Simulation summary

| compound | case | method | remark | r(projectile–nearest atom) at t = 66.1 fs [angstrom] | r(projectile–nearest atom) at t = 105 fs [angstrom] | r(projectile–nearest atom) at t = 188.7 fs [angstrom] | r(projectile–nearest atom) at t = 272.4 fs [angstrom] | r(projectile–nearest atom) at t = 353.4 fs [angstrom] | r(projectile–nearest atom) at t = 437.4 fs [angstrom] |
|---|---|---|---|---|---|---|---|---|---|
| F-terminated Si(100)-(2×1) (one F per dimer atom) | one impact of a neutral 35 eV Ar atom, incident along the normal, aimed at a point 0.1 Å from the highest atom, which is F, on a line that passes 0.11 Å from F 1.5 Å above the top and 0.60 Å from Si at the top, slab at 0 K, depths below the host's highest atom, negative above it | r²SCAN molecular dynamics | one trajectory, not a mean | 3.20 | 2.83 | 3.06 | 3.11 | 2.62 | 3.42 |